Calculated properties

rigid-ion Morse (force field) run on rhombohedral MgZnSnGeO6 in #146 finished: Debye temperature from elastic constants = 534.6 K